| Formula | Space group | Case | Functional | Remark | Result |
|---|---|---|---|---|---|
| Cd1 Cl1 O15 Tl4 V5 | P4 | - | r²SCAN | - | high-frequency dielectric constant 4.14; lattice contribution to the static dielectric constant 15.4; index of refraction (n) 2.04; birefringence δ 0.120; reflectance in the transparent region below the gap 0.116; electronic dipole polarizability 55.9 Å³ per formula unit |
| strontium silver fluoride (SrAgF₄) | C2/m | 300 K | r²SCAN | - | median free path of the heat carriers 19 nm; median group velocity of heat-carrying phonons 2.2 km s⁻¹; κ-weighted median phonon relaxation time 8.1 ps |
| Cr1 K1 P2 S7 | C2 | 300 K | r²SCAN | - | κ_L,a 1.3 W m⁻¹ K⁻¹; b-axis lattice thermal conductivity 0.67 W m⁻¹ K⁻¹; κ_ph ∥ c 0.29 W m⁻¹ K⁻¹ |
| ZnH₂C₄O₄ | C2/c | conduction electrons | r2SCAN+SOC | - | thermopower at room temperature for a doping level of 1e+18 cm⁻³ -715 uV/K; thermopower at room temperature for a doping level of 1e+19 cm⁻³ -517 uV/K; thermopower at room temperature for a doping level of 1e+20 cm⁻³ -318 uV/K; thermopower at room temperature for a doping level of 1e+21 cm⁻³ -123 uV/K |
| SrCaP2 | P-62m | at 300 K | r2SCAN+rVV10 | - | κ_L 5.7 W m⁻¹ K⁻¹; lattice contribution to thermal conductivity in the isotopically pure limit 5.7 W m⁻¹ K⁻¹; lattice thermal conductivity including grain-boundary scattering (100 nm grains) 3.6 W m⁻¹ K⁻¹; thermal diffusivity of the lattice 3.8 mm²/s; constant-volume heat capacity 1.47 MJ/(m³ K); heat-capacity-weighted phonon–phonon linewidth in per cent of frequency 1.4 |
| elpasolite cesium sodium lanthanum bromide | Fm3̄m | - | r2SCAN+rVV10 | - | calculated smallest direct band-gap energy E_g,dir 4.60 eV |
| barium magnesium gallium phosphide (Ba₂MgGa₂P₄) | C2/m | - | r²SCAN | without LO-TO splitting | ω_max(Γ) 351 1/cm |
| intermetallic Ba₂Pb | Pnma | hole transport | r2SCAN+SOC | The undoped crystal's own electrons and holes change the coefficient by 10 μV/K or more up to 10¹⁸ per cm³ at 300 K, up to 10¹⁹ at 600 K and up to 10²⁰ at 900 K, and the second set's often at heavier doping and lower temperature too. Those values, of which some even have their sign reversed, hang on the gap, and on giving electrons and holes the same relaxation time. r2SCAN usually makes a gap too narrow. HSE06 gives these bands a gap of 0.28 eV | thermopower at room temperature for a doping level of 1e+18 cm⁻³ 303 uV/K; thermopower at room temperature for a doping level of 1e+19 cm⁻³ 226 uV/K; thermopower at room temperature for a doping level of 1e+20 cm⁻³ 92 uV/K; thermopower at room temperature for a doping level of 1e+21 cm⁻³ 42 uV/K |